{"compound": "tetragonal Cs2Ba2AsP", "space_group": "P4mm", "method": "r2SCAN+rVV10", "net magnetization [μB per atom]": 0.00}
{"compound": "trigonal YAgSe2", "space_group": "P-3m1", "method": "r2SCAN+rVV10", "net magnetization [μB per atom]": 0.00}